Calculated properties

When SrBiAsS6 (P312) is calculated with rVV10 (remark: doubtful: it includes the strain energy of another functional's geometry), the energy of mixing from SrBi2S6 and SrAs2S6 in the P-31m structure is 12.89 meV/atom.